DFT results

Formula  Case  Method  Hole mass (harmonic mean over directions) [m_e]  Median energy of the optical transitions [eV]  Energy relative to the unstrained cell [meV/atom]  Uniaxial stress, positive in tension [GPa]
chalcopyrite magnesium silicon diphosphide  +0.5% [100] uniaxial strain  PBEsol  0.339  4.375  0.108  0.349